Calculated properties

When C$_{6}$HF$_{5}$O in Cc (uniaxial [100] strain of -2%) is calculated with HSE06+D3(BJ) (remark: doubtful: the cell isn't fully relaxed), the calculated bandgap is 4.33 eV.
We ran GLLB-SC on Li$_{4}$Sr$_{4}$Bi$_{3}$Sb in I4mm and found that its hole conductivity effective mass (directional harmonic mean) is 0.246 m_e.
When SrZrN2 in I-42d is calculated with DD-r²SCANH, the calculated lowest direct band-gap energy E$_{dir}$ is 3.816 eV.
When PbSnSe$_{2}$ in Amm2 is calculated with HSE06@PBE, the calculated lowest direct band-gap energy E$_{dir}$ is 0.907 eV.
We ran DFT-PBEsol on SrPbW$_{2}$S$_{8}$ in I-4 and found that its calculated bandgap is 1.04 eV.
We ran PBEsol+DMFT on NbRuCoGa in F-43m and found that its largest long-lived d-shell local moment in the paramagnetic state is 0.661 μB, its largest equal-time local magnetic moment of any d shell is 1.670 μB and its m*/m$_{band}$ is 1.909.
When SrLaCu$_{2}$Ge$_{12}$ in I4/mmm (under biaxial strain of -1% in the (100) plane) is calculated with PET-OMat-S (machine-learned potential), the elastic strain energy is 0.471 meV per atom and the average in-plane stress (σ$_{xx}$ + σ$_{yy}$)/2 (tensile > 0) is -0.337 GPa.
We ran DFT-r2SCAN on CuCo$_{2}$GaTe$_{4}$ in I-42m (remark: not the ground state; doubtful) and found that its DOS near E$_{F}$ (about ±0.2 eV) is 0.797 states/eV per atom.
When Mg3Pb3Se5Te in P3m1 is calculated with AM05, the calculated bandgap is 0.89 eV.
We ran rMS-RPBEl on BeAs$_{2}$ in C2/c (under biaxial strain of -0.8% in the (001) plane) and found that its calculated bandgap is 0.54 eV.
When Al$_{5}$AgSeS$_{7}$ in R3m is calculated with DFT-PBEsol, the CBM effective mass is 0.25 m_e.
We ran BEEF-vdW on CrInAl$_{2}$ in I4/mmm and found that its E$_{f}$ is 0.10 eV per atom.